- BaSrTi2O6 (BST50) in P4/mmm, tetragonal, P4/mmm atomic arrangement with 33% mixed pairs: GGA-PBE (remark: doubtful: the cells may differ in a second way, such as a distortion that only some of them made, so their differences needn't come from the stated change) calculated band gap 1.72 eV; vs observed: Ba0.5Sr0.5TiO3 (alloy, Pm-3m): optical gap 3.2 eV (film, spin-coated at 8000 rpm on Si(100), annealed 850 C, reflectance Tauc plot)